First-principles data

With PBEsol, we obtain for GaB2N2P (I-4m2) (remark: doubtful) an average electronic part of the relative permittivity of 7.709 and a directionally averaged long-wavelength refractive index of 2.776.

With PBEsol, we obtain for the magnesium cadmium selenide MgCdSe$_{2}$ (P-4m2, #115) (-1.5% biaxial strain in the (100) plane) (remark: doubtful) an average electronic part of the relative permittivity of 6.005 and a directionally averaged long-wavelength refractive index of 2.451.

With PBEsol, we obtain for Ba4Zn2As3P (Cm) (remark: doubtful) an average electronic part of the relative permittivity of 10.89 and a directionally averaged long-wavelength refractive index of 3.300.

Calculations on La$_{3}$Sr$_{3}$P$_{3}$TeSe$_{2}$ (Cm, #8) with PBEsol (remark: doubtful) yield an average electronic part of the relative permittivity of 9.226 and a directionally averaged long-wavelength refractive index of 3.037.

With PBEsol, we obtain for Au$_{2}$BeI$_{3}$Br (Cm, #8) (remark: doubtful) an average electronic part of the relative permittivity of 6.114 and a directionally averaged long-wavelength refractive index of 2.473.

Calculations on SnSrLi$_{2}$Te$_{3}$Se (Cm, #8) with r2SCAN (remark: doubtful) yield an average electronic part of the relative permittivity of 6.388 and a directionally averaged long-wavelength refractive index of 2.527.

Calculations on HgCd5S3Se3 (P3m1) with r2SCAN (remark: doubtful) yield an average electronic part of the relative permittivity of 6.761 and a directionally averaged long-wavelength refractive index of 2.600.

Calculations on Cs2AgCl7 (I4/mmm) (+2.4% uniaxial strain along [001], other dimensions held) with r2SCAN (remark: doubtful) yield an average electronic part of the relative permittivity of 4.519 and a directionally averaged long-wavelength refractive index of 2.126.